Task: estimate the r2SCAN result for Na2CuNiF6 [P21/c].
Answer: density 4.12 g/cm³, energy above competing phases 4 meV/atom and cohesive energy 4.04 eV/atom

Task: estimate the r2SCAN result for Na4SnTe4 [P-42_1c].
Answer: calculated band gap 1.2 eV

Task: estimate the r2SCAN result for Ti2Co3CuGa2 [P4_2/mcm].
Answer: formation energy -0.4 eV per atom

Q: What does HSE06 give for ordered In0.5Al0.5N [Pna2_1]?
A: The calculated least direct gap is 2.82 eV, the density is 5.58 g/cm³ and the energy above competing phases is 53 meV/atom.
Experimentally, In0.5Al0.5N (alloy, wurtzite, P63mc) has an optical gap of 2.56 eV (film, sputtered on sapphire, degenerate n-type 10^20-10^21 cm-3, Burstein-Moss shifted).

Task: estimate the r2SCAN result for WSi3 [Pmma].
Answer: density 7.47 g/cm³, energy above competing phases 124 meV/atom, cohesive energy 5.60 eV/atom and states at Fermi level 0.13 per eV per atom

Task: estimate the r2SCAN result for YCrS3 [Pnma].
Answer: volume 19 Å³ per atom

Q: What does r2SCAN+U give for Li9Al13Cr6O30 [P2/m]?
A: The formation energy is -2.8 eV per atom.

Q: What does r2SCAN+rVV10 give for B2O2S [Cm]?
A: The density is 1.90 g/cm³, the energy above competing phases is 63 meV/atom and the cohesive energy is 6.09 eV/atom.

Task: estimate the r2SCAN+U result for Fe4Sc2O9 [R-3c].
Answer: density 4.60 g/cm³ and energy above competing phases 52 meV/atom

Q: What does HSE06 fit to orders, Monte Carlo give for Zn9Be2Mn2As2Te10 [P-4m2] (transition: Curie)?
A: The Curie temperature by the fit to orders in HSE06 is 275 K.

Q: What does r2SCAN give for BaAu2S2(001) [I4_1/amd]?
A: The surface energy is 0.5 J/m².

Task: estimate the r2SCAN result for niobium dioxyfluoride (NbO2F) [R-3m].
Answer: net magnetic moment 0.0 μB per atom

Q: What does HSE06 give for AgCuAl2Se4 [I-42m]?
A: The calculated least direct gap is 1.76 eV, the density is 4.83 g/cm³ and the energy above competing phases is 34 meV/atom.

Task: estimate the QSGW with the vertex result for MgCN2 [R-3m].
Answer: band gap by QSGW with the vertex 7.13 eV and least direct gap by QSGW with the vertex 7.57 eV

Q: What does HSE06 give for molybdenum sesquisulfide (Mo2S3) [Fmm2]?
A: The calculated band gap is 0.0 eV.

Q: What does r2SCAN+DMFT at 600 K with a fixed double counting give for LuNi3H [Pm-3m] (double counting: fixed, bands: r2scan, kelvin: 600)?
A: The magnetic ions' share of the states at the poorer edge of the gap by DMFT, taken as 0 if there is no gap or a wide band sets it is 0.00 %.